Calculated properties

With MACE-MPA-0 (machine-learned potential), we obtain for Zn5Ni5CdCa in No. 156 (remark: doubtful: the cell and its end members may not have kept one structure) a mixing enthalpy with respect to P-3m1 Ca2Ni5Zn5 and P-3m1 Cd2Ni5Zn5 of 1.379 meV per atom.